Relaxed structures from a DFT study of a Ga vacancy near the interface of pseudomorphic In0.5Ga0.5As on InP(001)

They can include metastable forms and reference structures, such as a clean host or a free molecule. Learned potentials proposed many of the starting structures, and made any amorphous part.

A periodic cell (As56Ga23In72P40, net moment 1 μB), relaxed in r2SCAN:
191
Lattice="11.8138 0 0 0 11.8138 0 0 0 35.5036" pbc="T T T"
As 4.371 1.591 0.775
As 10.279 1.591 0.774
As 1.531 4.357 0.774
As 7.436 4.361 0.777
As 4.372 7.497 0.774
As 10.278 7.5 0.775
As 1.53 10.265 0.775
As 7.439 10.265 0.773
In 0.004 0.031 2.217
In 5.913 0.029 2.213
Ga 8.864 2.983 2.249
In 0.004 5.936 2.212
In 5.909 5.94 2.221
Ga 2.956 8.889 2.249
Ga 2.955 2.983 2.252
Ga 8.863 8.892 2.253
As 1.601 1.497 3.706
As 7.51 1.496 3.7
As 4.302 4.483 3.704
As 10.212 4.485 3.699
As 1.602 7.4 3.7
As 7.506 7.411 3.708
As 4.307 10.39 3.697
As 10.212 10.394 3.705
Ga 2.964 0.042 5.178
Ga 8.865 0.05 5.186
In 0.004 3.003 5.158
In 5.914 2.997 5.154
Ga 2.953 5.949 5.185
Ga 8.862 5.951 5.178
In 0.007 8.903 5.152
In 5.91 8.915 5.165
As 4.323 1.527 6.637
As 10.219 1.543 6.646
As 1.585 4.482 6.65
As 7.496 4.482 6.636
As 4.321 7.429 6.638
As 10.225 7.434 6.633
As 1.602 10.38 6.631
As 7.491 10.406 6.651
In 0.019 0.064 8.087
In 5.924 0.092 8.141
Ga 2.966 3.008 8.098
Ga 8.858 3.029 8.116
In 5.907 5.955 8.117
In 11.808 5.967 8.126
Ga 2.964 8.91 8.101
Ga 8.856 8.913 8.086
As 10.223 10.401 9.535
As 1.603 1.543 9.563
As 7.486 1.611 9.625
As 4.318 4.475 9.585
As 10.201 4.509 9.61
As 1.604 7.442 9.58
As 7.504 7.447 9.57
As 4.337 10.385 9.57
Ga 2.981 0.068 11.007
Ga 8.91 0.105 10.984
In 0.013 3.024 11.037
Ga 2.972 5.961 11.046
In 0.025 8.97 11.013
Ga 8.813 5.979 11.083
In 5.894 8.88 11.061
In 5.928 3.12 11.162
As 7.548 10.429 12.449
As 4.346 1.505 12.497
As 10.219 1.554 12.491
As 1.587 4.503 12.507
As 4.35 7.38 12.539
As 10.244 7.485 12.506
As 1.617 10.421 12.473
As 7.448 4.669 12.694
In 0.022 0.072 13.934
Ga 2.97 2.991 13.937
Ga 8.845 3.029 13.949
Ga 2.967 8.9 13.896
In 5.896 0.008 14.016
In 11.802 5.938 14.042
As 8.726 8.84 13.978
In 5.996 6.284 14.378
As 10.236 10.309 15.323
As 1.634 1.5 15.418
As 7.512 1.52 15.411
As 4.339 4.429 15.401
As 1.644 7.419 15.415
As 4.375 10.219 15.423
As 10.186 4.434 15.454
In 6.035 8.361 16.523
Ga 8.732 5.954 16.848
Ga 2.99 11.75 16.829
Ga 8.793 11.731 16.809
In 5.886 2.947 16.917
In 11.788 2.915 16.911
Ga 2.952 5.845 16.865
In 11.794 8.795 16.892
As 7.372 10.175 18.102
As 4.373 1.323 18.312
As 10.245 1.29 18.285
As 1.525 4.47 18.333
As 4.393 7.232 18.295
As 10.268 7.23 18.325
As 1.528 10.397 18.289
As 7.452 4.464 18.364
In 2.962 8.81 19.836
In 8.846 8.826 19.834
In 5.921 11.644 19.803
In 2.956 2.894 19.88
In 8.851 2.857 19.886
In 5.891 5.846 19.935
In 0 5.857 19.941
In 11.808 11.766 19.915
P 7.352 1.36 21.322
P 1.46 1.45 21.373
P 4.428 4.347 21.388
P 10.33 4.345 21.369
P 1.487 7.362 21.368
P 7.376 7.366 21.362
P 4.435 10.255 21.351
P 10.329 10.265 21.357
In 5.911 2.86 22.838
In 2.955 5.861 22.842
In 8.851 5.861 22.823
In 2.958 11.763 22.819
In 8.855 11.754 22.833
In 11.809 2.91 22.878
In 5.907 8.81 22.866
In 11.811 8.812 22.856
P 4.42 1.418 24.327
P 10.321 1.424 24.326
P 1.476 4.398 24.334
P 7.379 4.373 24.304
P 4.425 7.336 24.333
P 10.327 7.332 24.32
P 1.477 10.302 24.318
P 7.381 10.297 24.334
In 2.956 2.916 25.805
In 8.858 2.918 25.804
In 5.911 5.856 25.796
In 11.81 5.875 25.81
In 2.951 8.827 25.805
In 8.861 8.819 25.807
In 0.001 11.777 25.803
In 5.907 11.775 25.812
P 1.471 1.447 27.284
P 7.377 1.449 27.287
P 4.428 4.4 27.285
P 10.331 4.402 27.285
P 7.378 7.345 27.281
P 1.47 7.357 27.287
P 4.425 10.307 27.289
P 10.335 10.308 27.284
In 0.001 2.933 28.764
In 5.908 2.933 28.768
In 2.955 5.886 28.765
In 8.861 5.885 28.769
In 0.001 8.841 28.767
In 5.908 8.834 28.761
In 2.954 11.793 28.768
In 8.862 11.793 28.765
P 4.421 1.472 30.247
P 10.328 1.472 30.246
P 1.478 4.41 30.245
P 7.385 4.409 30.249
P 4.421 7.377 30.246
P 10.328 7.378 30.247
P 1.478 10.317 30.248
P 7.385 10.314 30.243
In 2.955 2.949 31.747
In 8.863 2.949 31.748
In 0.002 5.902 31.707
In 5.909 5.902 31.708
In 2.956 8.855 31.747
In 8.862 8.856 31.746
In 0.002 11.81 31.707
In 5.91 11.808 31.705
P 1.468 1.457 33.209
P 7.374 1.456 33.21
P 4.434 4.456 33.209
P 10.341 4.457 33.21
P 1.468 7.363 33.21
P 7.375 7.364 33.209
P 4.434 10.363 33.209
P 10.341 10.364 33.208
In 2.957 0.012 34.718
In 8.865 0.012 34.717
In 0.004 2.965 34.665
In 5.91 2.966 34.667
In 2.957 5.918 34.718
In 8.863 5.92 34.719
In 0.003 8.873 34.665
In 5.911 8.872 34.666

A periodic cell (As56Ga23In72P40, charge -2, net moment 1 μB), relaxed in r2SCAN:
191
Lattice="11.8138 0 0 0 11.8138 0 0 0 35.5036" pbc="T T T"
As 4.353 1.588 0.779
As 10.256 1.593 0.783
As 1.507 4.363 0.781
As 7.418 4.361 0.782
As 4.349 7.498 0.782
As 10.26 7.495 0.779
As 1.509 10.266 0.781
As 7.408 10.279 0.782
In 11.786 0.02 2.237
In 5.885 5.934 2.238
In 11.789 5.93 2.246
In 5.877 0.031 2.254
Ga 2.93 2.976 2.262
Ga 8.835 2.98 2.275
Ga 2.927 8.884 2.273
Ga 8.834 8.89 2.254
As 1.575 1.488 3.701
As 7.479 1.499 3.724
As 4.278 4.471 3.702
As 10.179 4.478 3.721
As 1.57 7.4 3.72
As 7.481 7.412 3.7
As 4.268 10.378 3.72
As 10.178 10.374 3.703
Ga 2.903 0.026 5.212
Ga 8.827 0.018 5.204
In 5.883 3.007 5.199
In 11.783 2.969 5.179
Ga 2.934 5.934 5.197
Ga 8.826 5.962 5.203
In 5.885 8.897 5.191
In 11.773 8.893 5.194
As 4.295 1.495 6.633
As 10.195 1.489 6.642
As 1.558 4.461 6.632
As 4.294 7.41 6.646
As 7.454 4.524 6.658
As 10.176 7.432 6.676
As 1.522 10.382 6.671
As 7.47 10.369 6.667
Ga 2.926 2.973 8.089
Ga 8.82 2.996 8.069
In 11.786 5.94 8.129
Ga 2.925 8.896 8.104
In 5.876 0.037 8.162
In 5.902 6.018 8.207
Ga 8.821 8.909 8.193
In 11.709 11.81 8.21
As 7.49 1.56 9.544
As 10.19 4.435 9.547
As 4.282 4.453 9.546
As 1.577 1.498 9.552
As 1.563 7.428 9.573
As 4.299 10.314 9.576
As 7.442 7.523 9.727
As 10.071 10.404 9.722
Ga 2.979 0.034 11.011
In 0.006 2.985 11.026
In 5.844 2.954 11.034
Ga 2.929 5.912 11.018
Ga 8.86 5.926 11.03
In 11.744 8.87 11.065
Ga 8.596 0.084 11.273
In 5.913 9.099 11.339
As 4.486 1.285 12.515
As 10.256 1.512 12.48
As 1.659 4.379 12.477
As 7.506 4.42 12.479
As 10.212 7.333 12.526
As 4.29 7.356 12.467
As 1.603 10.332 12.469
In 6.602 11.233 13.167
Ga 3.068 2.837 13.857
Ga 8.865 2.913 13.948
In 0.048 5.857 13.921
In 5.929 5.926 13.925
Ga 3.014 8.88 13.947
In 11.808 11.796 13.926
As 8.608 9.113 14.048
As 7.45 1.285 15.176
As 4.509 10.427 15.169
As 1.637 1.461 15.382
As 4.353 4.365 15.375
As 10.246 4.379 15.398
As 1.637 7.375 15.382
As 7.521 7.414 15.489
As 10.232 10.292 15.493
Ga 3.064 11.743 16.708
Ga 8.828 0.041 16.798
In 5.955 2.804 16.751
Ga 2.988 5.868 16.8
Ga 8.924 5.863 16.84
In 5.834 8.931 16.842
In 0.041 2.92 16.867
In 0.054 8.78 16.909
As 7.447 4.445 18.239
As 4.383 1.344 18.281
As 10.288 1.368 18.304
As 1.566 4.507 18.308
As 4.383 7.271 18.295
As 1.598 10.42 18.264
As 7.454 10.424 18.303
As 10.287 7.261 18.35
In 2.984 2.923 19.838
In 8.878 2.943 19.85
In 2.965 8.839 19.848
In 0.029 5.878 19.922
In 5.932 5.86 19.854
In 8.857 8.859 19.86
In 0.032 11.781 19.87
In 5.92 11.802 19.899
P 1.485 1.478 21.356
P 7.391 1.489 21.371
P 4.455 4.391 21.359
P 10.353 4.391 21.38
P 1.487 7.394 21.381
P 7.38 7.372 21.352
P 4.447 10.299 21.369
P 10.363 10.304 21.364
In 2.973 5.889 22.819
In 8.868 5.897 22.823
In 2.963 11.798 22.819
In 8.875 11.803 22.817
In 0.014 2.929 22.858
In 5.92 2.942 22.861
In 0.008 8.849 22.865
In 5.915 8.835 22.851
P 4.429 1.461 24.328
P 10.338 1.459 24.334
P 1.49 4.426 24.325
P 7.395 4.431 24.334
P 4.431 7.365 24.334
P 10.335 7.369 24.332
P 1.487 10.338 24.333
P 7.395 10.331 24.32
In 2.958 2.945 25.805
In 8.866 2.947 25.806
In 0.006 5.897 25.802
In 5.912 5.9 25.81
In 2.958 8.853 25.806
In 8.862 8.856 25.805
In 0.005 11.806 25.81
In 5.912 11.803 25.799
P 1.475 1.476 27.292
P 7.38 1.473 27.288
P 4.429 4.428 27.291
P 10.338 4.43 27.291
P 1.473 7.381 27.29
P 7.381 7.384 27.292
P 4.431 10.336 27.29
P 10.335 10.335 27.292
In 2.952 0 28.771
In 8.857 0.001 28.772
In 5.904 2.952 28.77
In 11.812 2.954 28.772
In 2.95 5.907 28.772
In 8.859 5.908 28.772
In 5.904 8.862 28.772
In 11.81 8.859 28.771
P 7.38 4.43 30.249
P 1.473 10.336 30.25
P 4.416 1.491 30.251
P 10.323 1.491 30.25
P 1.474 4.429 30.252
P 4.416 7.397 30.25
P 10.322 7.398 30.253
P 7.38 10.336 30.252
In 5.897 0.008 31.718
In 11.803 0.007 31.718
In 5.897 5.915 31.718
In 11.804 5.914 31.718
In 2.944 2.961 31.759
In 8.851 2.962 31.755
In 2.943 8.868 31.755
In 8.85 8.869 31.76
P 1.454 1.467 33.215
P 7.362 1.47 33.211
P 4.421 4.467 33.215
P 10.327 4.466 33.212
P 1.456 7.374 33.212
P 7.361 7.376 33.216
P 4.419 10.373 33.212
P 10.327 10.375 33.216
In 2.937 0.014 34.733
In 8.841 0.02 34.733
In 5.892 2.969 34.682
In 11.796 2.969 34.683
In 2.937 5.923 34.734
In 8.845 5.921 34.732
In 5.888 8.879 34.683
In 11.798 8.874 34.681

A periodic cell (As56Ga23In72P40, charge -1), relaxed in r2SCAN:
191
Lattice="11.8138 0 0 0 11.8138 0 0 0 35.5036" pbc="T T T"
As 4.362 1.592 0.772
As 10.268 1.593 0.77
As 1.52 4.36 0.771
As 7.425 4.362 0.771
As 4.36 7.5 0.768
As 10.268 7.501 0.771
As 1.52 10.268 0.77
As 7.428 10.268 0.77
In 5.898 0.027 2.216
In 11.803 0.029 2.215
Ga 2.941 2.982 2.25
Ga 8.848 2.983 2.248
In 5.892 5.937 2.215
In 11.801 5.935 2.215
Ga 2.941 8.889 2.248
Ga 8.847 8.891 2.251
As 1.582 1.498 3.699
As 7.492 1.498 3.697
As 4.284 4.484 3.699
As 10.19 4.485 3.697
As 1.584 7.403 3.697
As 7.483 7.41 3.697
As 4.288 10.388 3.696
As 10.194 10.394 3.7
Ga 2.941 0.043 5.177
Ga 8.845 0.048 5.186
In 5.892 2.997 5.156
In 11.795 2.998 5.159
Ga 2.931 5.948 5.184
Ga 8.832 5.951 5.176
In 5.888 8.906 5.168
In 11.798 8.903 5.156
As 4.297 1.527 6.63
As 10.197 1.538 6.643
As 1.559 4.482 6.641
As 7.468 4.483 6.637
As 4.293 7.427 6.639
As 10.188 7.439 6.622
As 1.574 10.386 6.628
As 7.469 10.401 6.642
In 5.894 0.081 8.133
In 11.805 0.062 8.104
Ga 2.936 3.007 8.098
Ga 8.831 3.021 8.118
In 5.873 5.949 8.131
In 11.765 5.965 8.109
Ga 2.931 8.913 8.103
Ga 8.831 8.916 8.096
As 1.576 1.546 9.567
As 7.459 1.589 9.609
As 4.277 4.467 9.587
As 10.18 4.5 9.599
As 7.477 7.447 9.567
As 1.539 7.452 9.555
As 4.306 10.387 9.565
As 10.194 10.402 9.551
Ga 2.953 0.067 11.021
Ga 8.877 0.107 11.009
Ga 2.896 5.966 11.017
In 11.809 8.973 11.043
In 11.797 3.022 11.054
In 5.893 3.084 11.149
Ga 8.783 5.962 11.075
In 5.866 8.884 11.063
As 4.319 1.49 12.513
As 10.184 1.571 12.516
As 1.544 4.512 12.519
As 4.247 7.405 12.468
As 10.201 7.475 12.513
As 1.595 10.429 12.493
As 7.503 10.439 12.469
As 7.407 4.637 12.644
Ga 2.933 2.983 13.947
Ga 2.991 8.948 13.943
In 0 0.085 13.951
Ga 8.808 3.067 13.982
As 8.686 8.848 13.985
In 11.762 5.946 14.078
In 5.824 11.786 14.086
In 5.896 6.285 14.215
As 10.224 10.309 15.332
As 1.594 1.522 15.437
As 7.501 1.51 15.412
As 4.329 4.421 15.37
As 1.648 7.42 15.411
As 10.071 4.547 15.519
As 4.467 10.097 15.537
In 6.591 7.906 16.521
Ga 3.031 11.725 16.771
Ga 8.79 11.734 16.837
In 5.9 2.971 16.908
In 11.747 2.993 16.899
Ga 2.997 5.868 16.858
In 11.812 8.803 16.895
Ga 8.669 6.135 17.027
As 7.362 10.159 18.083
As 4.511 7.264 18.207
As 4.386 1.324 18.291
As 10.274 1.303 18.28
As 1.559 4.483 18.324
As 1.564 10.404 18.278
As 7.469 4.446 18.407
As 10.358 7.259 18.42
In 3.046 8.807 19.771
In 8.867 8.879 19.833
In 5.954 11.655 19.777
In 8.88 2.846 19.896
In 2.975 2.886 19.859
In 5.874 5.842 19.93
In 0.026 11.769 19.897
In 0.078 5.857 19.975
P 7.374 1.36 21.334
P 7.395 7.37 21.344
P 4.467 10.265 21.337
P 1.482 1.452 21.373
P 4.434 4.337 21.397
P 10.363 4.35 21.376
P 1.568 7.384 21.364
P 10.364 10.286 21.371
In 5.933 2.863 22.834
In 2.987 5.865 22.849
In 8.87 5.872 22.802
In 0.041 8.817 22.835
In 5.933 8.812 22.844
In 2.983 11.761 22.802
In 8.879 11.76 22.837
In 0.018 2.911 22.876
P 4.438 1.418 24.325
P 10.342 1.431 24.336
P 1.496 4.403 24.339
P 7.401 4.383 24.3
P 4.455 7.345 24.338
P 10.356 7.34 24.306
P 1.503 10.308 24.319
P 7.4 10.297 24.334
In 2.974 2.916 25.798
In 8.873 2.926 25.798
In 0.01 5.879 25.8
In 5.934 5.861 25.792
In 2.972 8.829 25.799
In 8.885 8.819 25.793
In 0.02 11.778 25.798
In 5.923 11.775 25.804
P 1.486 1.451 27.285
P 7.39 1.454 27.285
P 4.444 4.404 27.283
P 10.344 4.409 27.286
P 1.484 7.361 27.284
P 7.399 7.351 27.281
P 4.44 10.311 27.291
P 10.349 10.31 27.282
In 0.01 2.935 28.758
In 5.918 2.934 28.762
In 2.965 5.887 28.757
In 8.872 5.887 28.767
In 0.011 8.842 28.762
In 5.922 8.835 28.755
In 2.964 11.794 28.764
In 8.872 11.794 28.758
P 4.427 1.475 30.246
P 10.334 1.475 30.243
P 1.485 4.413 30.242
P 7.391 4.412 30.247
P 4.429 7.38 30.242
P 10.335 7.383 30.247
P 1.485 10.32 30.247
P 7.393 10.318 30.241
In 2.957 2.95 31.743
In 8.865 2.948 31.744
In 0.005 5.902 31.703
In 5.91 5.902 31.704
In 2.959 8.855 31.742
In 8.865 8.857 31.743
In 0.004 11.81 31.703
In 5.913 11.807 31.701
P 1.467 1.459 33.206
P 7.373 1.458 33.206
P 4.432 4.458 33.207
P 10.34 4.459 33.206
P 1.467 7.366 33.206
P 7.374 7.366 33.206
P 4.433 10.365 33.205
P 10.34 10.366 33.206
In 2.952 0.011 34.715
In 8.859 0.012 34.715
In 5.904 2.963 34.664
In 11.812 2.964 34.663
In 2.95 5.917 34.715
In 8.858 5.919 34.716
In 5.905 8.871 34.663
In 11.811 8.871 34.663

A periodic cell (As56Ga23In72P40, charge -3), relaxed in r2SCAN:
191
Lattice="11.8138 0 0 0 11.8138 0 0 0 35.5036" pbc="T T T"
As 4.374 1.568 0.769
As 10.28 1.568 0.771
As 1.531 4.34 0.769
As 7.439 4.34 0.771
As 4.375 7.476 0.771
As 10.282 7.474 0.769
As 1.531 10.246 0.771
As 7.437 10.248 0.769
In 5.905 0.001 2.231
In 11.81 -0.001 2.231
In 0.001 5.907 2.231
In 5.909 5.909 2.231
Ga 2.953 2.954 2.254
Ga 8.86 2.954 2.259
Ga 2.953 8.861 2.259
Ga 8.86 8.861 2.252
As 1.601 1.465 3.692
As 7.507 1.464 3.697
As 4.304 4.443 3.692
As 10.211 4.444 3.697
As 1.603 7.371 3.698
As 7.51 7.377 3.694
As 10.209 10.345 3.694
As 4.302 10.351 3.698
Ga 2.947 0.002 5.191
In -0.001 2.951 5.176
In 5.906 2.958 5.176
Ga 2.958 5.907 5.191
Ga 8.865 5.917 5.19
In 5.908 8.864 5.179
In 11.811 8.858 5.179
Ga 8.854 11.806 5.19
As 4.315 1.473 6.63
As 10.226 1.457 6.622
As 1.59 4.436 6.63
As 7.492 4.451 6.622
As 4.321 7.378 6.634
As 10.226 7.38 6.642
As 1.584 10.345 6.634
As 7.493 10.342 6.642
In 5.894 0.001 8.148
Ga 2.953 2.954 8.111
Ga 8.859 2.954 8.076
In 0.011 5.908 8.148
Ga 2.953 8.861 8.113
Ga 8.86 8.861 8.135
In 5.927 5.932 8.153
In 11.792 11.791 8.154
As 7.496 1.518 9.539
As 10.223 4.39 9.539
As 1.591 1.481 9.562
As 4.314 4.428 9.562
As 1.596 7.413 9.58
As 7.518 7.398 9.6
As 4.31 10.31 9.58
As 10.201 10.324 9.6
Ga 2.977 5.932 11.044
Ga 2.929 11.791 11.044
In 11.809 2.943 11.069
In 5.91 2.966 11.069
Ga 8.968 5.923 11.06
In 11.727 8.764 11.129
In 5.993 8.959 11.129
Ga 8.752 11.799 11.06
As 10.216 1.438 12.489
As 4.308 1.453 12.489
As 1.598 4.456 12.489
As 7.504 4.47 12.489
As 4.367 7.381 12.498
As 1.54 10.341 12.498
As 10.055 7.444 12.602
As 7.664 10.277 12.602
Ga 2.953 2.954 13.921
Ga 8.86 2.954 13.916
In 11.746 5.958 13.887
Ga 2.953 8.861 13.916
In 5.974 11.764 13.887
In 6.007 5.993 14.072
In 11.714 11.729 14.073
As 7.714 7.562 15.279
As 10.007 10.16 15.28
As 1.589 1.487 15.387
As 7.513 1.493 15.404
As 4.318 4.421 15.387
As 10.208 4.415 15.404
As 1.562 7.423 15.395
As 4.344 10.299 15.395
Ga 2.941 5.924 16.799
Ga 8.778 5.954 16.769
In 5.993 8.771 16.809
In 11.728 8.951 16.809
Ga 2.967 11.798 16.799
Ga 8.943 11.768 16.77
In 5.915 2.954 16.872
In 11.806 2.954 16.872
As 4.368 1.375 18.311
As 10.268 1.386 18.325
As 1.539 4.533 18.311
As 7.453 4.522 18.324
As 4.369 7.298 18.299
As 10.275 7.283 18.288
As 1.538 10.424 18.299
As 7.446 10.439 18.288
In 2.954 2.954 19.845
In 2.954 8.861 19.84
In 8.861 8.861 19.818
In 0.008 0.002 19.889
In 8.86 2.954 19.865
In 5.899 5.906 19.889
In 11.802 5.924 19.888
In 5.919 11.798 19.888
P 1.473 1.501 21.38
P 7.374 1.492 21.384
P 4.434 4.407 21.38
P 10.347 4.416 21.384
P 1.472 7.407 21.377
P 7.377 7.409 21.367
P 4.435 10.315 21.377
P 10.344 10.312 21.367
In 2.955 0 22.818
In 2.952 5.908 22.818
In 8.857 5.914 22.814
In 8.864 11.808 22.814
In 0.001 2.956 22.86
In 5.906 2.952 22.86
In 5.909 8.859 22.853
In 11.811 8.863 22.853
P 4.424 1.469 24.34
P 10.331 1.468 24.336
P 1.483 4.439 24.34
P 7.389 4.44 24.336
P 4.425 7.376 24.336
P 10.33 7.379 24.336
P 1.482 10.345 24.336
P 7.391 10.343 24.336
In 0 0 25.802
In 2.953 2.954 25.804
In 8.86 2.954 25.799
In 5.907 5.907 25.802
In 11.812 5.909 25.801
In 2.953 8.861 25.8
In 8.86 8.861 25.803
In 5.909 11.812 25.801
P 1.475 1.476 27.295
P 7.383 1.477 27.293
P 4.432 4.431 27.295
P 10.338 4.431 27.293
P 1.475 7.384 27.293
P 7.382 7.383 27.295
P 4.432 10.337 27.293
P 10.339 10.338 27.295
In 2.954 0 28.766
In 8.86 0.001 28.767
In -0.001 2.954 28.765
In 5.907 2.953 28.766
In 2.953 5.908 28.766
In 8.86 5.907 28.767
In 0 8.861 28.766
In 5.906 8.86 28.766
P 4.425 1.485 30.249
P 10.331 1.485 30.25
P 1.482 4.423 30.249
P 7.389 4.422 30.25
P 4.424 7.392 30.25
P 10.331 7.391 30.25
P 1.482 10.329 30.25
P 7.389 10.329 30.25
In 0 0 31.71
In 5.906 0 31.71
In 0 5.907 31.71
In 5.907 5.907 31.71
In 2.953 2.954 31.75
In 8.86 2.954 31.75
In 2.953 8.861 31.75
In 8.86 8.861 31.75
P 1.47 1.454 33.207
P 7.377 1.454 33.207
P 4.436 4.453 33.208
P 10.343 4.453 33.207
P 1.471 7.361 33.207
P 7.377 7.361 33.208
P 4.435 10.36 33.207
P 10.343 10.36 33.208
In 2.952 0 34.724
In 8.86 0.001 34.724
In -0.001 2.953 34.673
In 5.907 2.954 34.673
In 2.954 5.908 34.724
In 8.86 5.906 34.724
In 0 8.86 34.673
In 5.906 8.861 34.673

A periodic cell (As56Ga23In72P40, charge -2, net moment 1 μB), relaxed in r2SCAN:
191
Lattice="11.8138 0 0 0 11.8138 0 0 0 35.5036" pbc="T T T"
As 4.374 1.569 0.767
As 10.28 1.569 0.769
As 1.531 4.339 0.767
As 7.439 4.338 0.769
As 4.374 7.476 0.769
As 10.281 7.475 0.767
As 1.531 10.245 0.769
As 7.438 10.246 0.767
In 5.906 0.001 2.22
In 11.812 0 2.221
Ga 2.953 2.954 2.248
In 0 5.908 2.22
In 5.909 5.909 2.221
Ga 8.86 8.861 2.248
Ga 8.86 2.954 2.252
Ga 2.953 8.861 2.252
As 1.602 1.464 3.69
As 7.508 1.462 3.693
As 4.304 4.446 3.69
As 10.211 4.448 3.693
As 1.601 7.37 3.694
As 7.51 7.374 3.692
As 10.21 10.349 3.692
As 4.304 10.354 3.693
Ga 2.951 0.003 5.181
In 0.001 2.955 5.16
In 5.906 2.956 5.16
Ga 2.955 5.908 5.181
Ga 8.863 5.915 5.182
In -0.001 8.861 5.165
In 5.907 8.864 5.165
Ga 8.857 11.81 5.181
As 4.316 1.477 6.627
As 10.229 1.467 6.618
As 1.59 4.434 6.627
As 7.491 4.444 6.618
As 4.317 7.382 6.627
As 10.227 7.383 6.634
As 1.589 10.343 6.628
As 7.493 10.342 6.634
In 5.898 0.001 8.131
Ga 2.953 2.956 8.103
Ga 8.86 2.956 8.073
In 0.009 5.91 8.131
In 5.912 5.919 8.128
Ga 2.953 8.863 8.104
Ga 8.86 8.863 8.114
In 11.808 11.806 8.128
As 7.495 1.513 9.541
As 10.225 4.399 9.541
As 1.597 1.485 9.565
As 4.31 4.426 9.565
As 1.597 7.405 9.575
As 7.506 7.392 9.571
As 4.31 10.32 9.575
As 10.215 10.332 9.571
Ga 2.973 5.93 11.045
Ga 8.916 5.914 11.032
Ga 2.934 11.795 11.045
Ga 8.808 11.812 11.031
In 11.808 2.945 11.062
In 5.912 2.966 11.063
In 11.754 8.808 11.097
In 5.966 8.914 11.096
As 4.323 1.449 12.492
As 10.228 1.442 12.492
As 1.583 4.462 12.492
As 7.494 4.469 12.491
As 4.36 7.371 12.505
As 10.097 7.422 12.539
As 7.619 10.307 12.536
As 1.546 10.353 12.505
Ga 2.953 2.955 13.945
Ga 8.86 2.956 13.908
Ga 2.953 8.862 13.911
In 11.747 5.957 13.957
In 5.971 11.769 13.96
In 6.002 5.988 14.084
In 11.718 11.735 14.084
As 7.721 7.558 15.264
As 9.998 10.165 15.264
As 1.592 1.487 15.397
As 7.527 1.502 15.418
As 4.315 4.423 15.397
As 10.194 4.409 15.417
As 1.568 7.438 15.408
As 4.339 10.285 15.409
Ga 2.942 5.925 16.822
Ga 8.765 5.958 16.786
In 6.007 8.767 16.82
In 11.712 8.955 16.819
Ga 2.964 11.798 16.822
Ga 8.955 11.764 16.786
In 5.909 2.954 16.89
In 11.811 2.955 16.89
As 4.368 1.372 18.32
As 10.271 1.387 18.331
As 1.539 4.535 18.319
As 7.449 4.521 18.332
As 4.377 7.3 18.302
As 10.27 7.283 18.29
As 1.529 10.422 18.302
As 7.45 10.438 18.29
In 2.952 8.86 19.848
In 8.86 8.86 19.833
In 0.009 0.002 19.905
In 2.953 2.953 19.861
In 8.86 2.953 19.877
In 5.897 5.904 19.905
In 11.8 5.926 19.901
In 5.92 11.794 19.901
P 1.473 1.501 21.385
P 7.374 1.49 21.386
P 4.433 4.405 21.385
P 10.346 4.416 21.386
P 1.473 7.407 21.378
P 7.376 7.408 21.371
P 4.433 10.313 21.378
P 10.344 10.312 21.371
In 2.956 -0.001 22.828
In 2.95 5.907 22.828
In 8.855 5.913 22.824
In 8.864 11.806 22.824
In 5.907 2.949 22.869
In -0.001 2.957 22.869
In 5.907 8.857 22.862
In 11.812 8.862 22.862
P 4.424 1.467 24.342
P 10.331 1.467 24.337
P 1.482 4.438 24.342
P 7.389 4.438 24.337
P 4.424 7.375 24.338
P 10.33 7.378 24.338
P 1.482 10.344 24.338
P 7.389 10.341 24.338
In 0 0 25.807
In 2.953 2.953 25.809
In 8.86 2.953 25.805
In 5.906 5.906 25.807
In 11.811 5.908 25.808
In 2.953 8.86 25.806
In 8.86 8.86 25.808
In 5.909 11.811 25.808
P 1.475 1.476 27.296
P 7.383 1.476 27.294
P 4.432 4.43 27.296
P 10.337 4.429 27.294
P 1.475 7.383 27.294
P 7.382 7.382 27.295
P 4.432 10.336 27.294
P 10.338 10.337 27.295
In 8.86 0 28.769
In -0.001 2.953 28.768
In 5.907 2.952 28.768
In 2.953 5.907 28.769
In 8.86 5.906 28.769
In 0 8.86 28.768
In 5.907 8.859 28.768
In 2.954 11.813 28.769
P 4.425 1.484 30.25
P 1.482 4.421 30.25
P 10.331 7.391 30.25
P 1.482 10.328 30.25
P 7.389 10.328 30.25
P 10.331 1.484 30.25
P 7.389 4.421 30.25
P 4.424 7.391 30.25
In 0 -0.001 31.709
In 5.907 -0.001 31.709
In 2.953 2.953 31.749
In 8.86 2.953 31.749
In 0 5.906 31.709
In 5.907 5.906 31.709
In 2.953 8.86 31.749
In 8.86 8.86 31.749
P 1.47 1.453 33.207
P 7.377 1.453 33.207
P 4.436 4.453 33.207
P 10.343 4.452 33.207
P 1.471 7.36 33.207
P 7.377 7.36 33.207
P 4.436 10.36 33.207
P 10.343 10.36 33.207
In 2.953 -0.001 34.72
In 8.86 0 34.72
In -0.001 2.953 34.668
In 5.907 2.953 34.668
In 2.954 5.907 34.72
In 8.86 5.906 34.72
In 0 8.86 34.668
In 5.907 8.86 34.668
